| Crystal | Method | Remark | Upper bound on the rate constant as log10(k/s⁻¹), 300 °C, 100 Pa N2 |
|---|---|---|---|
| the gas-phase reaction NiF2 → NiF + F | a collision-limit estimate on CCSD(T)//PBE0-D3(BJ) with Lindemann falloff | not checked against measurements; the program warned about an electronic state; a large T1 diagnostic | -34.7 |